Simulation summary

| Compound | Space group | Theory | Shear modulus of elasticity [GPa] | Elastic modulus [GPa] | Poisson ratio | D_calc [g/cm^3] | K [GPa] | A^U |
|---|---|---|---|---|---|---|---|---|
| cubic Er1 Tl1 | Pm-3m, cubic | DFT-r2SCAN | 19.2 | 52.4 | 0.36 | 11.8 | 63.8 | 3.1 |